First-principles data

When electrons in CuInTe2 (I-42d) is calculated with r²SCAN with spin–orbit coupling (remark: The undoped crystal's own electrons and holes change the coefficient by 10 μV/K or more up to 10¹⁸ per cm³ at 600 K and up to 10¹⁹ at 900 K, and the second set's often at heavier doping and lower temperature too. Those values hang on the gap, and on giving electrons and holes the same relaxation time. r2SCAN usually makes a gap too narrow. HSE06 gives these bands a gap of 0.80 eV), the Seebeck coefficient at 300 K (doping 1e+18 per cm³) is -135 μV/K, the Seebeck coefficient at 300 K (doping 1e+19 per cm³) is -50 μV/K and the Seebeck coefficient at 300 K (doping 1e+20 per cm³) is -64 μV/K.

When BeZn₃Te₄ (#121) is calculated with r²SCAN+rVV10, the volume is 26.6 Å³ per atom.